Experimentally, undoped Ca2SnO4 (Pbam) has a band gap of 5.05 eV.
Task: estimate the CAM-B3LYP result for a selenium atom occupying a tin lattice site in Ca2SnO4 (Pbam, #55) (1 out of 4).
Answer: calculated widest band gap in the vicinity of the Fermi level 6.649 eV and calculated gap between the highest occupied and lowest unoccupied levels 6.649 eV

Q: What does DD-r2SCANH give for RbK4CuO2Se (P4/mmm, #123)?
A: The calculated widest band gap in the vicinity of the Fermi level is 3.931 eV and the calculated gap between the highest occupied and lowest unoccupied levels is 3.931 eV.

Task: estimate the PBEsol+D3(BJ) result for a neutral hydrogen interstitial in ordered AlAs0.75Sb0.25 (I2_12_12_1, #24) (32-atom simulation cell) (remark: doubtful).
Answer: calculated widest band gap in the vicinity of the Fermi level 0.528 eV

Task: estimate the DFT (r2SCAN) result for a neutral nitrogen vacancy (site 3 of 5) in Ga4Al2N5P (Cm, #8) (36-atom simulation cell).
Answer: calculated widest band gap in the vicinity of the Fermi level 0.274 eV and calculated gap between the highest occupied and lowest unoccupied levels 0.274 eV